Calculated properties

Q: What does hybrid DFT (HSE06) give for a rhombohedral LuCuO2(11-20) slab (R-3m, no. 166) (6.8 Å thick)?
A: The computed smallest direct gap is 3.312 eV.

Q: What does SevenNet-l3i5 (machine-learned potential) give for monoclinic Pb4Hf3TiO12 (Pm, no. 6)?
A: The shear modulus (Hill average) is 53.40 GPa, the Young's modulus (Hill average) is 139.6 GPa and the Poisson's ratio (Hill average) is 0.307.